According to PBE, tantalum(V) oxide (Ta2O5) (Cmmm, orthorhombic) (-3% [100] uniaxial strain) has a cell length a of 3.755 Å, a b-axis length of 13.38 Å, a unit-cell edge length c of 3.896 Å, a calculated density of 7.499 g/cm^3, an average nearest-neighbor distance of 1.940 Å and a shortest O–neighbor distance in the first coordination shell of 1.915 Å. In experiments on unstrained Ta2O5 (phase not stated), the density is 8.02 g/cm³. At the PBEsol level, CuInSn2P4 (I-4) shows a cell length a of 5.694 Å, a unit-cell edge length c of 11.38 Å, a calculated density of 4.856 g/cm^3, an average nearest-neighbor distance of 2.372 Å, a shortest P–neighbor distance in the first coordination shell of 2.274 Å and a longest P–neighbour distance in the first coordination sphere of 2.546 Å. At the PBE level, Al8Mn4Pr (I4/mmm, tetragonal) shows a cell length a of 8.938 Å and a unit-cell edge length c of 5.067 Å. Experimentally, it has a = 8.962, c = 5.143 Å (CeMn4Al8 type). According to PBE+D3(BJ), Mo3S4Se4W (Pm, monoclinic) has a cell length a of 5.557 Å, a b-axis length of 3.213 Å, a unit-cell edge length c of 12.50 Å, a calculated density of 6.815 g/cm^3, an average nearest-neighbor distance of 2.442 Å and a β angle of the conventional unit cell of 90.89 °. According to PBEsol, GeSiTi2 (Pmmm, orthorhombic) (under biaxial strain of +0.75% in the (001) plane) has a cell length a of 3.658 Å, a b-axis length of 3.800 Å, a unit-cell edge length c of 4.307 Å, a calculated density of 5.449 g/cm^3, an average nearest-neighbor distance of 2.637 Å and a shortest Si–neighbor distance in the first coordination shell of 2.637 Å. According to PBEsol, BiRuSc2O6 (R3) (at 5 GPa) has a cell length a of 5.392 Å, a unit-cell edge length c of 14.30 Å, a calculated density of 6.862 g/cm^3, an average nearest-neighbor distance of 2.051 Å and a mean distance d_avg of the 6 nearest atoms from the Sc site of 2.105 Å. At the r2SCAN level, AgZnH2 (P4/mmm) shows a cell length a of 3.316 Å, a unit-cell edge length c of 4.191 Å, a calculated density of 6.316 g/cm^3 and an average nearest-neighbor distance of 1.911 Å. According to r2SCAN, LiO4Ti3 (Cmmm, orthorhombic) (at p = 10 GPa) has a cell length a of 5.896 Å, a b-axis length of 8.127 Å, a unit-cell edge length c of 2.905 Å, a calculated density of 5.119 g/cm^3, an average nearest-neighbor distance of 2.004 Å and a shortest O–neighbor distance in the first coordination shell of 1.932 Å. At the PBEsol level, tetragonal barium titanium oxide (P4mm, tetragonal) shows a cell length a of 3.968 Å, a unit-cell edge length c of 4.070 Å, a calculated density of 6.044 g/cm^3, an average nearest-neighbor distance of 2.089 Å and a min. NN distance for Ti of 1.840 Å. As measured, it has a = 3.994, c = 4.038 Å (tetragonal, powder, X-ray diffraction) and a density of 6.02 g/cm³ (300 K). At the r2SCAN level, K2NiF4-type MnO4Sr2 (+1% [110] uniaxial strain) shows a cell length a of 3.803 Å, a unit-cell edge length c of 12.48 Å, a calculated density of 5.412 g/cm^3, an average nearest-neighbor distance of 2.084 Å, a shortest O–neighbor distance in the first coordination shell of 1.901 Å and a longest O–neighbour distance in the first coordination sphere of 1.938 Å. In experiments on unstrained MnO4Sr2 (K2MgF4 type, I4/mmm), a = 3.79, c = 12.43 Å. According to PBE, C2SiTi (P3m1, trigonal) (at p = 6 GPa) has a cell length a of 3.166 Å, a unit-cell edge length c of 10.55 Å, a calculated density of 3.624 g/cm^3, an average nearest-neighbor distance of 1.928 Å, a shortest C–neighbor distance in the first coordination shell of 1.880 Å and a longest C–neighbour distance in the first coordination sphere of 2.069 Å. According to PBEsol, La2ScAlO6 (R-3) has a cell length a of 5.556 Å, a unit-cell edge length c of 13.36 Å, a calculated density of 6.218 g/cm^3, an average nearest-neighbor distance of 2.024 Å, a shortest O–neighbor distance in the first coordination shell of 1.911 Å and a longest O–neighbour distance in the first coordination sphere of 2.068 Å.